RbK3Zn2As2H2 [Pm], -1.2% [001] uniaxial strain / evGW@r²SCAN / calculated lowest direct band-gap energy E_dir 3.405 eV